{"formula": "melt-quenched amorphous InGaZnO₄ (quench rate 270 K/ps)", "case": "O atom (neighbours Ga at 1.79 Å (which has 4 O), Ga at 1.88 Å (5 O), Zn at 2.01 Å (5 O)), defect-free, quenched sample 4, rearranged to a lower form, 1 eV broadening, energy scale calibrated to ZnO's measured peak", "xc": "LAK with a full core hole on r2SCAN geometries", "remark": "not checked against measurements; a learned potential made the glass", "oxygen K-edge photoabsorption cross section at peak 1 of 2 [Mb]": 1.25, "σ_peak (O K-edge, 2nd of 2 peaks) [Mb]": 0.63}